Computed values

Calculations on rutile TiO2 with 2 Al for Ti and 1 O vacancy in 8 formula units (lowest arrangement found, (110) film clamped to the lattice of SnO2, space group P1, the ideal rutile cell's axes a ≤ b) with LDA (remark: not checked against measurements; the film keeps a shear from its dopants' order) yield an a-axis length of 4.444 Å, a cell parameter along the b axis of 4.552 Å and a c-axis lattice constant of 3.192 Å.
Calculations on SiH4 adsorbed on the Si-terminated NiSi2(111) surface pre-covered by 9.5 Cl nm⁻² (slab cell with a surface area of 1.15 nm²) with RPBE//rev-vdW-DF2 (remark: the same calculation in rev-vdW-DF2 missed its lab check on clean surfaces; the surface itself rearranges) yield a binding energy to the surface (negative if bound) of 0.09 eV and an adsorption energy relative to that on the clean surface (positive = destabilized) of 0.00 eV.
Calculations on an O atom (bonded to 1 Si at 1.60 Å and 1 Hf at 2.04 Å with an angle of 124°; 2.7 Å from the defect's centre; 0.5 Å into the amorphous SiO2 from the SiO2/HfO2 interface nearest the channel's upper face) at interstitial O (charge -2; 3.1 Å into the amorphous SiO2 from the SiO2/HfO2 interface nearest the channel's upper face) in a stack of HfO2/SiO2 bilayer on (001) silicon with PBEsol ΔSCF on HSE06 geometries (remark: atoms' shifts narrowly missed their lab check; one small model of the interface; includes a wider rearrangement of the stack; atoms move off their sites) yield an O 1s core-level shift relative to the mean binding energy inside the defect-free amorphous SiO2 on the channel's upper face of -1.91 eV, a ground-state part of the O 1s core-level binding-energy shift vs. the average line in defect-free a-SiO2 on the channel's upper face of -1.37 eV and an O 1s shift, final-state (screening) part, relative to the mean line inside the defect-free amorphous SiO2 on the upper face of the channel of -0.54 eV.
Calculations on an ordered monolayer of the carboxylic acid C12H25NO2 (R-COOH → RCOO* + ½ H2, R = 11-aminoundecyl) on pristine (110) face of NiAl with optB88-vdW on rev-vdW-DF2 geometries (remark: this kind of calculation missed its lab check) yield a grafting density σ with the lower energy per molecule (tested at 3.46 and 4.33) of 4.33 molecules/nm².
With ωB97M-V/SMD//B3LYP-D4, we obtain for the intermediate on the aqueous Br2 oxidation pathway for the Ga-P bond of the GaCl2(H2O)-PH2 cluster representing GaP (3 further explicit waters, etchant at 1 mol/L, multistep oxidation; at this point: with the bond whole and no new group other than water on the metal after the oxidant has split) a Wiberg bond order (WBO) of the gallium–phosphorus bond to the leaving group of 0.50.
With RPBE on rescaled r²SCAN geometries, we obtain for one additional O atom incorporated in an amorphous W64B20N16 matrix (in one cell, at the highest saddle of the easiest endless path, with nearby atoms W 1.97, W 2.02, W 2.05, W 2.36 Å away, without zero-point energy) (remark: not checked against measurements; for H in metallic glasses such barriers are mostly above the measured ones; a learned potential made the glass) a permeation activation energy (per atom, referenced to gas-phase triplet O2) of 0.21 eV and an activation energy for diffusion Qd of 2.05 eV.
With r²SCAN, we obtain for an O atom (bonded to 2 In and 2 Zn; 3.69 Å from the defect) at interstitial H (charge +1; as a hydroxyl; nearest metals Zn at 2.4 Å, Ga at 2.4 Å, Zn at 2.6 Å, In at 2.7 Å and Ga at 3.3 Å) in a-In–Ga–Zn–O with cation ratio In:Ga:Zn = 1:1:4 (remark: such values missed their lab check; a learned potential made the glass; includes a lasting rearrangement of the glass) a ¹⁷O quadrupolar coupling constant C_Q of -1.96 MHz and an asymmetry parameter of the nuclear quadrupole interaction of 0.66.
With ωB97M-V//ωB97X-D3(BJ), we obtain for the homogeneous gas-phase protolytic reaction between SiHCl3 and HBr producing SiBrCl3 and H2 a ΔH of reaction at 298 K of -68.1 kJ mol⁻¹, a reaction Gibbs energy ΔrG at 100 °C and 1 bar of -57.6 kJ mol⁻¹, a reaction Gibbs energy ΔrG at 200 °C and 1 bar of -55.1 kJ mol⁻¹, a reaction Gibbs energy ΔrG at 300 °C and 1 bar of -52.8 kJ mol⁻¹ and a reaction Gibbs energy ΔrG at 400 °C and 1 bar of -50.6 kJ mol⁻¹.
With r²SCAN, we obtain for a free-standing 1.68 nm thick (100) film of palladium monosilicide in Pnma (24 atomic layers thick, Si surface and Pd subsurface layers on each side, 0.97 Å apart before relaxation) (remark: this method missed its lab check on elements' work functions) an electron work function of 5.01 eV.
Calculations on silver diffusing by the vacancy mechanism in molybdenum phosphide in P-6m2 (substitutional on the P site, paired with V_P) with PBEsol on r²SCAN geometries (remark: the same calculation in r2SCAN missed its lab check) yield an activation energy for diffusion with a frozen-in vacancy concentration of 1.74 eV.
Calculations on Au on Zn's site in wurtzite ZnO in P63mc (net spin 1 μB at charge +2 and 0 μB at charge +1) with HSE yield a (+2/+1) defect level above the top of the valence band of 0.09 eV and a (+2/+1) defect level below the bottom of the conduction band of 2.45 eV.
With DD-r²SCAN, we obtain for the zirconium-oxygen pair (Zr_{Si}–O_{i}) in alpha-quartz silica (spin magnetic moments of 2 and 1 μB in charge states +2 and +1, respectively) (remark: it has rearranged away from the named sites) a (+2/+1) defect level above the top of the valence band of 2.55 eV and a (+2/+1) defect level below the bottom of the conduction band of 8.03 eV.
With r²SCAN, we obtain for an O atom (bonded to 1 In, 1 Ga and 2 Zn; 3.92 Å from the defect) at interstitial H (charge -1; as H on metal; nearest metals Ga at 1.6 Å, Ga at 1.8 Å, Ga at 2.8 Å, In at 3.0 Å and Ga at 3.2 Å) in a-In–Ga–Zn–O with cation ratio In:Ga:Zn = 1:2:1 (remark: not checked against measurements; a learned potential made the glass; usually not the lowest form at this charge; without the cell's charged background, about 0.2 eV higher per unit of positive charge; with the core hole its sign may differ) an initial-state O 1s core-level binding energy shift relative to the O average in the defect-free film of 0.10 eV and a ΔEB(O 1s, initial state) with respect to the same site in the defect-free cell of 0.01 eV.
Calculations on the transition state of the gas-phase ligand exchange Ir(EtCp)(CO)2 + AlCl3 → IrCl(CO)2 + Al(EtCp)Cl2 (singlet PES, step 2/2) with ωB97X-D3(BJ) yield an imaginary frequency magnitude of 57 cm^-1, a length of the additional Ir-Cl bond between the two reactants of 2.62 Å, a Mayer bond order (MBO) of the additional Ir–Cl bond linking the reactants of 0.23 and a Hirshfeld partial charge summed over the first reactant's atoms of 0.06 e.
With DD-PBE0, we obtain for interstitial H in amorphous In-Sn oxide (In:Sn = 9:1) (mean over samples, Fermi level at the conduction band minimum, against ½H2) (remark: a learned potential made the glass; not checked against measurements) a min. E_f over sites (charge state +1) of -1.34 eV and a most-stable-site formation energy (charge -1, only hydridic H counted at -1) of 1.07 eV.
Calculations on Rh on N's site in ZrN in Fm-3m (rich limits set by the pure elements or spontaneous vacancies, ignoring other compounds) with RPBE on r²SCAN geometries (remark: not checked against measurements) yield a defect formation energy of dissolved Rh, Zr-rich chemical potentials, bulk Rh reference of 2.43 eV and a defect formation energy of dissolved Rh, N-rich chemical potentials, bulk Rh reference of 4.40 eV.
With PBEsol on rescaled r²SCAN geometries, we obtain for Cl trapped at a vacancy in niobium in Im-3m (Cl coordinated by 5 Nb) (remark: not checked against measurements) an interstitial Cl–vacancy binding energy without zero-point correction (positive = attractive) of 2.84 eV and a Cl–vacancy binding energy (relative to interstitial Cl, positive for attraction, with r2SCAN ZPE correction) of 2.87 eV.
With HSE06 on r²SCAN geometries, we obtain for an O atom (bonded to 3 Zn; 2.77 Å from the defect) at an O vacancy holding one H (charge -1; as H on metal; the missing O was bonded to 1 Ga and 3 Zn; nearest metals Zn at 1.5 Å, Ga at 1.7 Å, Zn at 2.0 Å, Zn at 2.3 Å and Ga at 3.5 Å) in a-In–Ga–Zn–O with cation ratio In:Ga:Zn = 1:3:6 (remark: such values missed their lab check; a learned potential made the glass; metals trap two of the electrons, and in HSE06 such forms are almost never as stable as charge +1) a ¹⁷O quadrupolar coupling constant C_Q of 4.65 MHz.
With LAK on r²SCAN geometries, we obtain for an In atom (bonded to 6 O; 3.58 Å from the defect) at interstitial H (charge -1; as H on metal; nearest metals In at 1.9 Å, In at 1.9 Å, Ga at 3.2 Å, Ga at 3.3 Å and Ga at 3.3 Å) in a-In–Ga–Zn–O with cation ratio In:Ga:Zn = 3:1:1 (remark: such values missed their lab check, which had only other elements; a learned potential made the glass; usually not the lowest form at this charge) a ¹¹⁵In C_Q of 218 MHz.
With r²SCAN, we obtain for a Ga atom (bonded to 4 O; 2.69 Å from the defect) at interstitial H (charge -1; as H on metal; nearest metals In at 1.8 Å, In at 2.0 Å, Ga at 2.7 Å, Ga at 2.9 Å and Ga at 3.0 Å) in a-In-Ga-O (cation ratio In:Ga = 1:2) (remark: not checked against measurements; a learned potential made the glass; usually not the lowest form at this charge; without the cell's charged background, about 0.2 eV higher per unit of positive charge; with the core hole its sign may differ) an initial-state Ga 1s core-level binding energy shift relative to the Ga average in the defect-free film of -0.19 eV and a ΔEB(Ga 1s, initial state) with respect to the same site in the defect-free cell of -0.10 eV.
Calculations on dissociation of adsorbed Ru(acac)2(CO)2 into Ru(acac)(CO)2* and acac* on ruthenium(10-15) bearing an Si precoverage of 5.9 nm⁻² (1.69 nm² cell, acac: acetylacetonate) with optB88-vdW//rev-vdW-DF2 (remark: the same calculation in rev-vdW-DF2 missed its lab check on clean surfaces' barriers; DFT didn't follow the whole path) yield a barrier height from the adsorbed reactant to the transition state of 0.76 eV and a transition-state energy relative to the gas-phase reactant of -1.20 eV.
With LAK with a full core hole on r²SCAN geometries, we obtain for an O atom (neighbours Ga at 1.83 Å (which has 4 O), Ga at 1.89 Å (5 O), Ga at 2.01 Å (6 O)) in glassy Ga2O3 (pristine structure from quench run 6, 1 eV line broadening, absolute energy scale set by the measured peak of ZnO) (remark: not checked against measurements; a learned potential made the glass) an O K-edge absorption intensity at the top of peak 1 of 2 (as a cross section) of 1.25 Mb and an O K-edge absorption cross section at the 2nd of 2 peaks of 0.87 Mb.
With r²SCAN+rVV10, we obtain for the reaction O-Al(OMe)2* + H2O → O-Al(OH)(OMe)* + MeOH (co-reactant's ligand exchange; following O-H* + Al(OMe)3 → O-Al(OMe)2* + MeOH; the grafted Al is bonded to one O and two OH of the surface) on hydroxylated α-Al2O3(0001), with 15.3 bridging OH per nm² (1.37 nm² cell) (remark: this method missed its lab check on barriers) an energy barrier relative to the adsorbed reactants of 0.39 eV, a barrier height measured from the separated reactants of -0.37 eV, an activation barrier for the reverse reaction, starting from the adsorbed products of 0.07 eV and an overall Ea (max. rise from any state to a later state, incl. desorption) of 0.84 eV.
Calculations on Ta on V's site in VN in P-6m2 with r²SCAN (remark: not checked against measurements) yield a solution energy of Ta relative to bulk Ta and bulk V of 0.49 eV.